Q: What does DD-r²SCAN give for a W–N defect pair (W_Hf–N_O) in ordered Hf₀.₅Zr₀.₅O₂ (#7) (ordered alloy, lowest-energy configuration for each charge state) (remark: not checked against measurements)?
A: The relaxation volume (charge 0) is 1.7 Å³.

Q: What does DFT (r2SCAN) give for a Te substitutional on P in zinc-blende GaP (#216) (ground-state configuration in each charge state) (remark: not checked against measurements)?
A: The relaxation volume (charge +1, Fermi level at the valence band top) is 16.6 Å³, the relaxation volume (charge +1, Fermi level at the conduction band bottom) is 13.6 Å³, the slope of the formation energy with tensile biaxial strain in the (001) plane (charge +1, Fermi level at the valence band top) is -105 meV/% and the slope of the formation energy with tensile strain under uniaxial stress along [110] (charge +1, Fermi level at the valence band top) is -51 meV/%.

Q: What does DFT (r2SCAN) give for H migration by the interstitial mechanism in HfB2 (P6/mmm) (at the highest saddle for diffusion in three dimensions, H next to 2 B) (remark: rough, from a coarse k-mesh)?
A: The relaxation volume is 3.6 Å³.

Task: estimate the hybrid DFT (HSE06) result for B on Si's site next to Hf on Si's site in beta-Si3N4 (P63/m) (in its lowest form at each charge) (remark: not checked against measurements).
Answer: relaxation volume (charge 0) 4.2 Å³